r²SCAN+rVV10 shifted to the HSE06 gap predicts that Np3ScRb4S8 in R-3m has a refractive index n (λ → ∞) of 2.45, a high-frequency dielectric constant of 5.99, a real refractive index (589 nm) of 2.83, a static electronic birefringence of 0.452, an optical birefringence at 589 nm of 0.852 and a lowest photon energy with direct absorption coefficient α_dir ≥ 1 μm⁻¹ of 1.30 eV.
r²SCAN shifted to the HSE06 gap gives low-temperature libethenite (Cu2PO5H) a refractive index n (λ → ∞) of 1.78, a high-frequency dielectric constant of 3.18, a real refractive index (589 nm) of 1.83, a static electronic birefringence of 0.106, an optical birefringence at 589 nm of 0.126 and a νd of 20.
r²SCAN shifted to the HSE06 gap gives ZnCd2O3 in Imm2 a refractive index n (λ → ∞) of 2.27, a high-frequency dielectric constant of 5.18, a real refractive index (589 nm) of 2.17, a static electronic birefringence of 0.035, an optical birefringence at 589 nm of 0.033 and a lowest photon energy with direct absorption coefficient α_dir ≥ 1 μm⁻¹ of 1.27 eV.
r²SCAN shifted to the HSE06 gap gives TiLaLiO4 in P4/nmm a refractive index n (λ → ∞) of 2.06, a high-frequency dielectric constant of 4.25, a real refractive index (589 nm) of 2.11, a static electronic birefringence of 0.027, an optical birefringence at 589 nm of 0.020 and a νd of 30.
r²SCAN shifted to the HSE06 gap gives ErPS in Pnma a refractive index n (λ → ∞) of 3.31, a high-frequency dielectric constant of 11.0, a real refractive index (589 nm) of 3.74, a static electronic birefringence of 0.488, an optical birefringence at 589 nm of 0.860 and a lowest photon energy with direct absorption coefficient α_dir ≥ 1 μm⁻¹ of 0.70 eV.
r²SCAN+U shifted to the HSE06 gap predicts that VSnMgCl6 in P-31c has a refractive index n (λ → ∞) of 1.94, a high-frequency dielectric constant of 3.76, a real refractive index (589 nm) of 2.00, a static electronic birefringence of 0.008, an optical birefringence at 589 nm of 0.011 and a νd of 19.
r²SCAN+rVV10 shifted to the HSE06 gap predicts that Rb4H2ClF in P2/m has a refractive index n (λ → ∞) of 1.56, a high-frequency dielectric constant of 2.43, a real refractive index (589 nm) of 1.59, a static electronic birefringence of 0.007, an optical birefringence at 589 nm of 0.009 and a νd of 28.
r²SCAN+rVV10 shifted to the HSE06 gap gives MnBaRbS4 in P21/m a refractive index n (λ → ∞) of 2.53, a high-frequency dielectric constant of 6.38, a real refractive index (589 nm) of 2.54, a static electronic birefringence of 0.274, an optical birefringence at 589 nm of 0.447 and a lowest photon energy with direct absorption coefficient α_dir ≥ 1 μm⁻¹ of 1.43 eV.
r²SCAN shifted to the HSE06 gap+SOC gives NpLaCaO6 in P-31c a refractive index n (λ → ∞) of 2.05, a high-frequency dielectric constant of 4.21, a real refractive index (589 nm) of 2.13, a static electronic birefringence of 0.081, an optical birefringence at 589 nm of 0.087 and a lowest photon energy with direct absorption coefficient α_dir ≥ 1 μm⁻¹ of 2.80 eV.
r²SCAN+rVV10 shifted to the HSE06 gap gives CaGeBr in R-3m a refractive index n (λ → ∞) of 2.85, a high-frequency dielectric constant of 8.12, a real refractive index (589 nm) of 3.42, a static electronic birefringence of 0.489, an optical birefringence at 589 nm of 0.960 and a lowest photon energy with direct absorption coefficient α_dir ≥ 1 μm⁻¹ of 1.62 eV.
r²SCAN shifted to the HSE06 gap predicts that RhAlAc2O6 in Fm-3m has a refractive index n (λ → ∞) of 2.14, a high-frequency dielectric constant of 4.59, a real refractive index (589 nm) of 2.18, a νd of 37, a lowest photon energy with direct absorption coefficient α_dir ≥ 1 μm⁻¹ of 4.03 eV and a computed absorption onset relative to the band gap of 0.92 eV.
r²SCAN+rVV10 shifted to the HSE06 gap gives Zr2MnTl2Te6 in C2/m a refractive index n (λ → ∞) of 3.73, a high-frequency dielectric constant of 13.9, a real refractive index (589 nm) of 3.74, a static electronic birefringence of 0.283, an optical birefringence at 589 nm of 0.404 and a lowest photon energy with direct absorption coefficient α_dir ≥ 1 μm⁻¹ of 1.05 eV.